Calculated properties

According to PBEsol+DMFT, a neutral Fe-on-vanadium antisite (Fe$_{V}$) in FeGaSe$_8$V$_3$ (space group R3m) (supercell size: 26 atoms) (remark: doubtful: the cells may differ in a second way, such as a distortion that only some of them made, so their differences needn't come from the stated change) has a largest lasting moment of a d shell in the paramagnet of 1.950 μB and a largest instantaneous moment of a d shell of 2.451 μB.
At the PBEsol+DMFT level, CrFePd$_5$Pt (space group Amm2) shows a largest lasting moment of a d shell in the paramagnet of 4.062 μB and a largest instantaneous moment of a d shell of 4.198 μB.
At the PBEsol+DMFT level, the (110) surface of CrRh (space group P4/mmm) (11.1 Å film) (remark: doubtful: the result may owe much to the strain of another method's geometry) shows a largest lasting moment of a d shell in the paramagnet of 4.181 μB and a largest instantaneous moment of a d shell of 4.299 μB.
At the PBEsol+DMFT level, a neutral Nb-site vacancy (v$_{Nb}$) in Ge$_2$NbSb$_2$V (space group P4mm) (supercell size: 24 atoms) shows a largest lasting moment of a d shell in the paramagnet of 0.213 μB and a largest instantaneous moment of a d shell of 1.907 μB.
At the PBEsol+DMFT level, an In atom occupying a Sn lattice site (InSn) (site 1 of 3) in CaNb$_6$Sn$_6$ (space group P6/mmm) (on 1 of 12 sublattice sites) shows a largest lasting moment of a d shell in the paramagnet of 0.120 μB and a largest instantaneous moment of a d shell of 1.747 μB.
According to PBEsol+DMFT, Mn$_2$Rh$_3$Si (space group Cmmm) has a largest lasting moment of a d shell in the paramagnet of 3.954 μB and a largest instantaneous moment of a d shell of 4.056 μB.
According to PBEsol+DMFT, Ir$_2$Ni$_8$Zn (space group C2/m) has a largest lasting moment of a d shell in the paramagnet of 0.197 μB, a largest instantaneous moment of a d shell of 1.040 μB and a mass enhancement of the quasiparticles of 1.615.
At the PBEsol+DMFT level, Mg3Ir2RhGa3 (space group P-62m) shows a largest lasting moment of a d shell in the paramagnet of 0.040 μB, a largest instantaneous moment of a d shell of 1.104 μB and a mass enhancement of the quasiparticles of 1.015.
According to PBEsol+DMFT, CaFe2BiO6 (space group R3) has a largest lasting moment of a d shell in the paramagnet of 4.223 μB and a largest instantaneous moment of a d shell of 4.322 μB.
At the PBEsol+DMFT level, a (10$\bar{1}$0)-oriented surface of Al$_6$Ge$_2$Rh (space group P$\bar{6}$2m) (5.8 Å thin film) shows a largest lasting moment of a d shell in the paramagnet of 0.041 μB, a largest instantaneous moment of a d shell of 1.103 μB and a mass enhancement of the quasiparticles of 1.010.
According to PBEsol+DMFT, a neutral Ag-on-Rh antisite (AgRh) in AgCa$_2$NRh (space group P4/mmm) (supercell size: 30 atoms) has a largest lasting moment of a d shell in the paramagnet of 0.118 μB and a largest instantaneous moment of a d shell of 1.185 μB.
According to PBEsol+DMFT, InTi$_3$ (space group Fm$\bar{3}$m) has a largest lasting moment of a d shell in the paramagnet of 1.051 μB and a largest instantaneous moment of a d shell of 1.880 μB.
At the PBEsol+DMFT level, AgCCrY$_2$ (space group P4/mmm) shows a largest lasting moment of a d shell in the paramagnet of 2.565 μB and a largest instantaneous moment of a d shell of 3.007 μB.
According to PBEsol+DMFT, a Mn atom occupying a Cu lattice site (MnCu) in Ca$_2$CuPt$_3$ (space group R$\bar{3}$m) (on 1 of 4 sublattice sites) has a largest lasting moment of a d shell in the paramagnet of 3.643 μB and a largest instantaneous moment of a d shell of 3.775 μB.
According to PBEsol+DMFT, Co$_3$Cr (space group Pm$\bar{3}$m) has a largest lasting moment of a d shell in the paramagnet of 0.563 μB, a largest instantaneous moment of a d shell of 2.113 μB and a mass enhancement of the quasiparticles of 1.578.
At the PBEsol+DMFT level, a film with its surfaces parallel to the (001) planes of Ag$_2$Co$_2$Cu (ca. 11 Å thick, in the ordered crystal's own setting, outermost Ag sites occupied by Ni) shows a largest lasting moment of a d shell in the paramagnet of 1.517 μB, a largest instantaneous moment of a d shell of 1.822 μB and a mass enhancement of the quasiparticles of 4.505.
According to PBEsol+DMFT, a (0001)-oriented surface of Fe$_3$Ir (space group R$\bar{3}$m) (3.4 Å thin film) has a largest lasting moment of a d shell in the paramagnet of 2.759 μB and a largest instantaneous moment of a d shell of 2.918 μB.
At the PBEsol+DMFT level, Cr$_2$HfN$_5$Zr$_2$ (space group C2/m) shows a largest lasting moment of a d shell in the paramagnet of 2.343 μB and a largest instantaneous moment of a d shell of 2.779 μB.
At the PBEsol+DMFT level, a (110)-oriented surface of AlMnPtTi (space group F$\bar{4}$3m) (4.2 Å thin film) shows a largest lasting moment of a d shell in the paramagnet of 3.011 μB and a largest instantaneous moment of a d shell of 3.295 μB.
At the PBEsol+DMFT level, anti-CdI2-type dititanium oxide (space group P$\bar{3}$m1) shows a largest lasting moment of a d shell in the paramagnet of 0.078 μB and a largest instantaneous moment of a d shell of 1.575 μB.
At the PBEsol+DMFT level, a Fe atom occupying a Rh lattice site (FeRh) in CoMg$_2$RhSb$_2$ (space group C2/c) (on 1 of 4 sublattice sites) shows a largest lasting moment of a d shell in the paramagnet of 1.448 μB and a largest instantaneous moment of a d shell of 2.074 μB.
At the PBEsol+DMFT level, an Al atom occupying a B lattice site (AlB) in bandylite (BClCuH$_4$O$_4$) (on 1 of 4 sublattice sites) shows a largest lasting moment of a d shell in the paramagnet of 0.898 μB and a largest instantaneous moment of a d shell of 0.954 μB.
According to PBEsol+DMFT, the (101) surface of Fe2Co2Pd (space group I4/mmm) (10.9 Å film) has a largest lasting moment of a d shell in the paramagnet of 2.734 μB and a largest instantaneous moment of a d shell of 2.894 μB.
According to PBEsol+DMFT, a neutral Hf-site vacancy (VHf) in HfIr$_2$Mn (space group Fm$\bar{3}$m) (supercell size: 32 atoms) has a largest lasting moment of a d shell in the paramagnet of 4.008 μB and a largest instantaneous moment of a d shell of 4.105 μB.
At the PBEsol+DMFT level, B$_2$CrO$_6$Zn (space group R$\bar{3}$) shows a largest lasting moment of a d shell in the paramagnet of 2.015 μB and a largest instantaneous moment of a d shell of 2.334 μB.
At the PBEsol+DMFT level, Co$_2$Ni$_3$Pt$_2$ (space group R$\bar{3}$m) shows a largest lasting moment of a d shell in the paramagnet of 1.597 μB and a largest instantaneous moment of a d shell of 1.894 μB.
At the PBEsol+DMFT level, CrPt4 (space group C2/m) shows a largest lasting moment of a d shell in the paramagnet of 2.909 μB and a largest instantaneous moment of a d shell of 3.339 μB.
According to PBEsol+DMFT, a Fe atom occupying a Pt lattice site (FePt) in Ir$_3$Pt (space group P4/mmm) (on 1 of 8 sublattice sites) has a largest lasting moment of a d shell in the paramagnet of 2.424 μB and a largest instantaneous moment of a d shell of 2.738 μB.
At the PBEsol+DMFT level, IrSiTi (space group Pnma) shows a largest lasting moment of a d shell in the paramagnet of 0.183 μB and a largest instantaneous moment of a d shell of 1.604 μB.
At the PBEsol+DMFT level, a Cu atom occupying a Ge lattice site (CuGe) in L12 Fe$_3$Ge (on 1 of 8 sublattice sites) shows a largest lasting moment of a d shell in the paramagnet of 1.790 μB and a largest instantaneous moment of a d shell of 2.331 μB.
According to PBEsol+DMFT, a nanosheet of CoC$_4$N$_2$H$_4$Cl$_2$ (space group Cmmm) (3 monolayers) has a largest lasting moment of a d shell in the paramagnet of 2.846 μB and a largest instantaneous moment of a d shell of 2.881 μB.
According to PBEsol+DMFT, a Zn atom occupying a Fe lattice site (ZnFe) (11-fold site) in Fe$_6$MgP$_4$ (space group P$\bar{6}$m2) (8.33% Zn-doped) has a largest lasting moment of a d shell in the paramagnet of 0.941 μB and a largest instantaneous moment of a d shell of 1.931 μB.